{"formula": "an O vacancy near the interface of Al2O3 on GaN(0001)", "case": "3.6 Å into the amorphous Al2O3 from interface 1, the Ga face, (0001), of GaN against Al2O3, at a site bonded to 3 Al", "xc": "TASK", "remark": "one site in one model; a metastable level in HSE06; the same calculation in HSE06 missed its lab check", "Fermi level position above the GaN VBM where the stable charge state changes between +1 and 0 [eV]": 2.34}
{"formula": "an N dangling bond (backed by three Ga) near the interface of SiO2 on the polar faces of GaN", "case": "1.0 Å into the GaN from interface 2, the N face, (000-1), of GaN against SiO2", "xc": "HISS", "remark": "one site in one model; the same calculation in HSE06 failed its lab check on Si and SiC", "Fermi level position above the GaN VBM where the stable charge state changes between 0 and -1 [eV]": 2.10}
{"formula": "N vacancy in the near-interface region of Si3N4 on polar-face GaN", "case": "3.7 Å into amorphous Si3N4 from interface 1 (Ga face, (0001), of GaN), site bonded to 3 Si", "xc": "HISS", "remark": "one site in one model; the defect moves or rebonds away from this site; includes a wider rearrangement of the stack; the same calculation in HSE06 missed its lab check", "Fermi level position above the GaN VBM where the stable charge state changes between +1 and -1 [eV]": 2.98}
{"formula": "interstitial H near the interface of pseudomorphic Al0.25Ga0.75N on GaN(0001)", "case": "2.7 Å into the GaN from interface 1, the Ga face, (0001), of GaN against Al0.25Ga0.75N, bonded to 1 Ga + 1 N at charge +1, bonded to 3 Ga at charge -1", "xc": "r2SCAN", "remark": "one site in one model; a metastable level in HSE06; the same calculation in HSE06 missed its lab check", "Fermi level position above the GaN VBM where the stable charge state changes between 0 and -1 [eV]": 1.49}